DFT results

At the r2SCAN level, MoMnAlC (P-3m1) shows a (ρλ)_max (worst transport axis) of 270 ×10⁻¹⁶ Ω m².
At the r2SCAN level, SrRh2Zn9 (I41/amd) shows a (ρλ)_max (worst transport axis) of 18.7 ×10⁻¹⁶ Ω m².
According to r2SCAN, YCo2SiB (I4mm) has a (ρλ)_max (worst transport axis) of 17.7 ×10⁻¹⁶ Ω m².
At the r2SCAN level, Y2Ni6B (R-3m) shows a (ρλ)_max (worst transport axis) of 24.9 ×10⁻¹⁶ Ω m².
According to r2SCAN, BaRh3Si6 (Cmcm) has a (ρλ)_max (worst transport axis) of 117 ×10⁻¹⁶ Ω m².
According to r2SCAN, Pd3Zn4 (R-3m) has a (ρλ)_max (worst transport axis) of 10.1 ×10⁻¹⁶ Ω m².
At the r2SCAN level, Ca2ZnN (Cmcm) shows a (ρλ)_max (worst transport axis) of 430 ×10⁻¹⁶ Ω m².
At the r2SCAN level, Nb2S3 (C2/m) shows a (ρλ)_max (worst transport axis) of 82.0 ×10⁻¹⁶ Ω m² and a transport spin polarization of 4 %.
According to r2SCAN+rVV10, TiTaSe4 (P2/m) has a (ρλ)_max (worst transport axis) of 182 ×10⁻¹⁶ Ω m².
According to r2SCAN, LaAu4Zn9 (I4/mcm) has a (ρλ)_max (worst transport axis) of 17.8 ×10⁻¹⁶ Ω m².
According to r2SCAN, Ca2RhGa2 (C2/m) has a (ρλ)_max (worst transport axis) of 54.7 ×10⁻¹⁶ Ω m².
According to r2SCAN, Au5Zn (C2/m) has a (ρλ)_max (worst transport axis) of 10.7 ×10⁻¹⁶ Ω m².
At the r2SCAN level, CuRu2(P2O7)2 (P-1) shows a (ρλ)_max (worst transport axis) of 418 ×10⁻¹⁶ Ω m² and a transport spin polarization of -100 %.
At the r2SCAN level, Ca2Rh4Ga3Sn (P-4m2) shows a (ρλ)_max (worst transport axis) of 25.9 ×10⁻¹⁶ Ω m².
According to r2SCAN, Ca3Au4P2 (C2/m) has a (ρλ)_max (worst transport axis) of 602 ×10⁻¹⁶ Ω m².
According to r2SCAN, La2MgNi (P4/mmm) has a (ρλ)_max (worst transport axis) of 23.3 ×10⁻¹⁶ Ω m².
At the r2SCAN+rVV10 level, BaAu2SbSe4 (I222) shows a (ρλ)_max (worst transport axis) of 191 ×10⁻¹⁶ Ω m² and a transport spin polarization of -14 %.
According to r2SCAN, titanium(III) sulfide (Ti2S3) (P21/m) has a (ρλ)_max (worst transport axis) of 157 ×10⁻¹⁶ Ω m².
At the r2SCAN level, BaSbTeO6 (P312) shows a (ρλ)_max (worst transport axis) of 387 ×10⁻¹⁶ Ω m² and a transport spin polarization of -45 %.
According to r2SCAN+rVV10, NiPtBi (P-3m1) has a (ρλ)_max (worst transport axis) of 29.6 ×10⁻¹⁶ Ω m² and a transport spin polarization of 52 %.
According to r2SCAN, ScPd2Al (P4/mmm) has a (ρλ)_max (worst transport axis) of 10.7 ×10⁻¹⁶ Ω m².
At the r2SCAN level, CaIr2Zn4 (I4/mmm) shows a (ρλ)_max (worst transport axis) of 14.2 ×10⁻¹⁶ Ω m².
At the r2SCAN level, Sc5Al4 (P63/mcm) shows a (ρλ)_max (worst transport axis) of 40.9 ×10⁻¹⁶ Ω m² and a transport spin polarization of 5 %.
At the r2SCAN level, VPtAl2 (P4/mmm) shows a (ρλ)_max (worst transport axis) of 22.3 ×10⁻¹⁶ Ω m².
According to r2SCAN+rVV10, MnPd2Te6 (C2/m) has a (ρλ)_max (worst transport axis) of 34.7 ×10⁻¹⁶ Ω m² and a transport spin polarization of 52 %.
According to r2SCAN, Sc6IrAl5 (Cmmm) has a (ρλ)_max (worst transport axis) of 43.4 ×10⁻¹⁶ Ω m².
At the r2SCAN level, Sc2Fe3Si (R-3m) shows a (ρλ)_max (worst transport axis) of 28.7 ×10⁻¹⁶ Ω m².
At the r2SCAN level, La10Si8O3 (P6/mmm) shows a (ρλ)_max (worst transport axis) of 41.2 ×10⁻¹⁶ Ω m².
At the r2SCAN level, La5Sn3As (P63/mcm) shows a (ρλ)_max (worst transport axis) of 461 ×10⁻¹⁶ Ω m².
At the r2SCAN level, Li2IrSi3 (P63/mmc) shows a (ρλ)_max (worst transport axis) of 19.6 ×10⁻¹⁶ Ω m².
According to r2SCAN, CuNiSnS4 (Imma) has a (ρλ)_max (worst transport axis) of 62.4 ×10⁻¹⁶ Ω m² and a transport spin polarization of 100 %.
According to r2SCAN, La2ScPd3Al4 (P-4m2) has a (ρλ)_max (worst transport axis) of 61.2 ×10⁻¹⁶ Ω m².